Computed values

- Sr2P2O2S3 (space group C2/m): PBEsol (remark: doubtful) one-third of the trace of the high-frequency dielectric tensor 11.15, zero-frequency electronic refractive index (directional average) 3.338
- Pt4SiSn3Ti4 (space group Pmm2): PBEsol (remark: doubtful) one-third of the trace of the high-frequency dielectric tensor 19.69, lattice thermal conductivity (κxx + κyy + κzz)/3 at 300 K 13.72 W/(m·K), direction-averaged lattice contribution to the thermal conductivity at 300 K with every element isotopically pure 13.93 W/(m·K), zero-frequency electronic refractive index (directional average) 4.437
- As3Cs4PSi2 (space group Cm): r2SCAN one-third of the trace of the high-frequency dielectric tensor 5.402, zero-frequency electronic refractive index (directional average) 2.324
- AlF6Sc (space group Fm-3m): PBEsol one-third of the trace of the high-frequency dielectric tensor 2.093, zero-frequency electronic refractive index (directional average) 1.447, birefringence (ne − no) 0.000, frequency of the lowest Γ-point optical mode (negative values denote imaginary frequencies) -56.74 cm⁻¹
- Cd6HfO8 (space group Fm-3m), on the lattice of Ca6HfO8: r2SCAN+D3(BJ) (remark: doubtful) one-third of the trace of the high-frequency dielectric tensor 5.052, zero-frequency electronic refractive index (directional average) 2.248
- CaFMgO4P (space group C2/c), +3.38% shear deformation between [100] and [010]: r2SCAN+D4 one-third of the trace of the high-frequency dielectric tensor 2.623, zero-frequency electronic refractive index (directional average) 1.619; vs experimental value: unstrained CaFMgO4P (isokite, C2/c): refractive index = 1.594 (at 589 nm, monoclinic)
- F2SeTeY2 (space group C2/m), -0.5% (010) biaxial strain: PBEsol (remark: doubtful) one-third of the trace of the high-frequency dielectric tensor 6.999, zero-frequency electronic refractive index (directional average) 2.646
- Bi2O6SnSr (space group R3): LDA one-third of the trace of the high-frequency dielectric tensor 5.614, zero-frequency electronic refractive index (directional average) 2.369, birefringence (ne − no) -0.087